When NiFeCrO4 [Imma] (transition: Curie) is calculated with r2SCAN linear response, mean field, the mean-field T_C from linear-response exchange parameters is 690 K.
When kyanite (Al2SiO5) [#2] is calculated with r2SCAN0, the magnetization M is 0.00 μ_B/atom.
When KTaS3 [P63mc] is calculated with HSEsol, the calculated minimum direct energy gap is 0.66 eV, the volumetric mass density is 4.21 g/cm3 and the formation energy with respect to competing phases is 48 meV per atom.
We ran HSEsol on Cs2NaP7 [P1] and found that its cell volume per atom is 29.0 Å³/atom.
When NiAgBa2O4 [#65] is calculated with r²SCAN, the maximum local magnetic moment is 0.78 μB and the net magnetization is 0.00 T.
We ran r²SCAN on Li6BBiN2 [#65] and found that its volumetric mass density is 3.59 g/cm3, its formation energy with respect to competing phases is 62 meV per atom and its atomisation energy per atom is 3.52 eV atom⁻¹.
We ran r²SCAN on FeTi4Si3 [#140] and found that its modulus of rigidity is 108 GPa and its Young's modulus of elasticity is 260 GPa.
When TcCoSr2O6 [#2] is calculated with r2SCAN+U, the current spin polarization P (maximized over direction) is 0.0 %, the maximum altermagnetic splitting ΔE_max is 0.00 eV and the mean altermagnetic band splitting is 0.000 eV.
We ran r²SCAN on Ga2Mn5NiO12 [#2] and found that its cell volume per atom is 9.6 Å³/atom.
When AgCrS2 [R3m] is calculated with r²SCAN, the modulus of rigidity is 32 GPa and the Young's modulus of elasticity is 86 GPa.
We ran r2SCAN+rVV10 on Li2S [P-62m] and found that its volumetric mass density is 1.80 g/cm3, its formation energy with respect to competing phases is 68 meV per atom and its atomisation energy per atom is 3.55 eV atom⁻¹. Experiment gives Li2S (Fm-3m) a cohesive energy of 3.59 eV per atom (heats of formation). Experiment gives Li2S (fluorite, Fm-3m) a density of 1.63 g/cm³ (X-ray).
We ran r²SCAN on Ni6Ce3Si2 [#229] and found that its E_form is -0.55 eV atom⁻¹.
We ran r2SCANh on geikielite (MgTiO3) [R-3] and found that its calculated minimum direct energy gap is 5.04 eV, its volumetric mass density is 3.93 g/cm3 and its formation energy with respect to competing phases is -19 meV per atom. As measured, it has a band gap of 3.7 eV (geikielite) and a density of 3.85 g/cm³ (hexagonal, 298 K).
When ThBiRaFrO6 [#129] is calculated with r²SCAN, the volumetric mass density is 9.37 g/cm3.
When CrNa2O3 [#70] is calculated with r2SCAN+U, the cell volume per atom is 10.3 Å³/atom.
We ran HSE06 on n = 3 Ruddlesden–Popper Ti3Sr4O10 and found that its calculated minimum direct energy gap is 3.72 eV.
We ran r2SCAN+rVV10 on LuCs3O3 [#12] and found that its cell volume per atom is 25.5 Å³/atom.
We ran GGA-PBE on RuRe3Zr2 [#194] and found that its cell volume per atom is 17.3 Å³/atom.
We ran HSE06 on Cs2Se2 [#71] and found that its calculated energy gap is 2.26 eV.
When Bi2AuBa2Li [#187] is calculated with HSE06, the magnetization M is 0.00 μ_B/atom.
We ran HSE06 on Mn5Li4O9 [#1] and found that its E_g^HSE06 is 0.61 eV.
We ran r2SCAN+rVV10 on InPaO4 [P2/c] and found that its magnetization M is 0.00 μ_B/atom.
We ran r²SCAN on BiSrLi [#194] and found that its volumetric mass density is 5.67 g/cm3, its formation energy with respect to competing phases is 9 meV per atom and its atomisation energy per atom is 2.88 eV atom⁻¹.
We ran r²SCAN on HfONH [#62] and found that its E_form is -2.03 eV atom⁻¹.
When Tl2HfBr6 (thallium hafnium bromide) [#225] is calculated with HSE06, the calculated energy gap is 4.07 eV.
When AlAgBa2S4 [#2] is calculated with r2SCAN+rVV10, the cell volume per atom is 25.4 Å³/atom.
We ran HSE06 on YKS2 [#186] and found that its calculated minimum direct energy gap is 4.20 eV and its volumetric mass density is 3.06 g/cm3.
We ran r2SCAN+rVV10 on BeBrF [#15] and found that its cell volume per atom is 20.4 Å³/atom.
When CuBS2 [#122] is calculated with r2SCAN+rVV10, the E_form is -0.46 eV atom⁻¹.
We ran r²SCAN on Li2Rh [Fm-3m] and found that its cell volume per atom is 15.8 Å³/atom.
We ran r²SCAN on YLaO2Cl2 [#51] and found that its magnetization M is 0.00 μ_B/atom.
When AgCo3CrSe5 [Pm] is calculated with r²SCAN, the volumetric mass density is 5.68 g/cm3 and the atomisation energy per atom is 3.71 eV atom⁻¹.